{"compound": "MoO3-II", "space_group": "P21/m", "system": "Si substituting for Mo, 1 in 8", "method": "r2SCAN+rVV10", "lattice constant a [Å]": 3.824, "lattice constant b [Å]": 3.660, "lattice constant c [Å]": 7.104, "mean distance from the doped site to its 4 nearest neighbours [Å]": 1.768, "change in volume per atom [%]": -1.931}
{"compound": "Ca₄Au₂Ge", "space_group": "R-3m", "system": "sodium atom occupying a calcium lattice site (Na_Ca) (5-fold site), 25% Na", "method": "r2SCAN meta-GGA", "lattice constant a [Å]": 5.022, "lattice constant c [Å]": 24.81, "mean distance from the doped site to its 5 nearest neighbours [Å]": 3.098, "change in volume per atom [%]": -3.092}
{"compound": "AgCu₆In", "space_group": "P-6m2", "system": "palladium atom occupying a copper lattice site (Pd_Cu) (site 1 of 2), 1 in 18", "method": "r2SCAN meta-GGA", "lattice constant a [Å]": 5.364, "lattice constant c [Å]": 4.316, "mean distance from the doped site to its 12 nearest neighbours [Å]": 2.696, "change in volume per atom [%]": 1.118}
{"compound": "wurtzstannite Cu₂ZnSiSe₄", "system": "bismuth atom occupying a silicon lattice site (Bi_Si), 1 in 4", "method": "r2SCAN meta-GGA", "lattice constant a [Å]": 7.844, "lattice constant b [Å]": 6.849, "lattice constant c [Å]": 6.529, "mean distance from the doped site to its 4 nearest neighbours [Å]": 2.739, "change in volume per atom [%]": 3.765}